First-principles data

A substitutional Pd impurity at the Pt site (next to 4 Ge, 4 Pt and 2 Si) in monoclinic Ge3 Ni1 Pt3 Si1 [Pm] (16.7% Pd-doped) was studied in r2SCAN+rVV10, where its density of states within about 0.4 eV of the Fermi level equals 0.276 states/eV per atom.

Within optB88-vdW, B substituting for C (site 1 of 4) in Nb2CN [Pm] (12.5% B) is found to have a density of states within about 0.4 eV of the Fermi level of 0.360 states/eV per atom.

orthorhombic Pt1 Si2 Zr1 [Pmn2₁] was studied in PBE, where its density of states within about 0.4 eV of the Fermi level equals 0.330 states/eV per atom.

Within PBE, the neutral Au vacancy in monoclinic Au1 Cu3 Sn4 [P2/m] (32-site supercell) is found to have a density of states within about 0.4 eV of the Fermi level of 0.377 states/eV per atom.

Within r2SCAN, a substitutional P impurity at the Se site in orthorhombic Cu3 S1 Se2 [Cmcm] (substituted fraction x = 1/12) is found to have a density of states within about 0.4 eV of the Fermi level of 0.365 states/eV per atom.

Within PBE+D3(BJ), monoclinic Hf2 Se8 Ta1 Zr1 [P2/m] is found to have a density of states within about 0.4 eV of the Fermi level of 0.273 states/eV per atom.

Within PBE, a substitutional Na impurity at the Zr site in tetragonal Co2 In1 Zr2 [P4/mbm] (25% Na-doped) is found to have a density of states within about 0.4 eV of the Fermi level of 1.016 states/eV per atom, a spin polarisation near the Fermi level of -12.00 %, a net spin moment of the cell of 1.033 μB and a largest spin moment on one atom of 0.653 μB.

NiAs-type PtSn was studied in rSCAN, where its density of states within about 0.4 eV of the Fermi level equals 0.325 states/eV per atom.

VMo3Co4Si4 [P-43m] was studied in PBE (remark: doubtful), where its density of states within about 0.4 eV of the Fermi level equals 0.922 states/eV per atom and its spin polarisation near the Fermi level equals 31.16 %.

Within PBE, rhombohedral Cu1 Zn1 [R3̄m] is found to have a density of states within about 0.4 eV of the Fermi level of 0.242 states/eV per atom.

Nb2S3Se [P3m1] was studied in PBE+D3(BJ) (remark: doubtful), where its density of states within about 0.4 eV of the Fermi level equals 0.687 states/eV per atom.

Within SCAN, monoclinic Ir1 Ni2 Si4 Zr1 [Pm] is found to have a density of states within about 0.4 eV of the Fermi level of 0.339 states/eV per atom.

Within PBEsol, orthorhombic Al5 Nb1 Ti2 [Pmm2] is found to have a density of states within about 0.4 eV of the Fermi level of 0.550 states/eV per atom.

In substituting for Cu in CaCuO2 [P4/mmm] (1 in 8) was studied in PBEsol, where its density of states within about 0.4 eV of the Fermi level equals 0.151 states/eV per atom.

Within r2SCAN, L12 YPt₃ (remark: doubtful) is found to have a density of states within about 0.4 eV of the Fermi level of 0.582 states/eV per atom.

Within r2SCAN, the neutral Cu vacancy in tetragonal Ba1 Cu2 O5 Y1 [P4/mmm] (36-site supercell) is found to have a density of states within about 0.4 eV of the Fermi level of 0.434 states/eV per atom.

Within PBEsol, rhombohedral Co1 Ni1 Si4 [R3̄m] is found to have a density of states within about 0.4 eV of the Fermi level of 0.187 states/eV per atom.

A neutral Cu antisite on the Zn site in orthorhombic Cu1 O2 Zn1 [Pmma] (32-site supercell) was studied in PBE, where its density of states within about 0.4 eV of the Fermi level equals 0.327 states/eV per atom.

Within PBE, a substitutional Ni atom in tetragonal Fe [I4/mmm] (12.5% Ni-doped, under +3% (001) epitaxial strain) is found to have a density of states within about 0.4 eV of the Fermi level of 0.933 states/eV per atom, a spin polarisation near the Fermi level of -28.81 %, a net spin moment of the cell of 18.67 μB and a largest spin moment on one atom of 2.614 μB.

Within PBE, a neutral Nb antisite on the Si site (site 2 of 4) in trigonal ordered Ta₀.₇₅Nb₀.₂₅SiC₂ [P3m1] (48-site supercell) is found to have a density of states within about 0.4 eV of the Fermi level of 0.224 states/eV per atom.

P substituting for Se in 1T-TiSe2 [P-3m1] (12.5% P) was studied in TPSS, where its density of states within about 0.4 eV of the Fermi level equals 0.298 states/eV per atom.

Within r2SCAN, orthorhombic Pd1 Pt1 Si2 (100) [Pmn2₁] (t_film = 7.1 Å) is found to have a density of states within about 0.4 eV of the Fermi level of 0.388 states/eV per atom.

A substitutional Br impurity at the Se site in a sheet of Se2 V1 (7.14% Br-doped) was studied in PBE, where its density of states within about 0.4 eV of the Fermi level equals 0.559 states/eV per atom, its spin polarisation near the Fermi level equals 2.59 % and its net spin moment of the cell equals 3.591 μB.

tetragonal C1 Ge1 Si2 [P4̄m2] was studied in PBEsol, where its density of states within about 0.4 eV of the Fermi level equals 0.197 states/eV per atom.